Computed values

Formula, Space group, Theory, Cell volume per atom [A^3/atom]
Ru2MnGe, Fm-3m, r²SCANh, 13.3
Ru2TiGe, Fm-3m, vdW-DF3-opt2, 13.8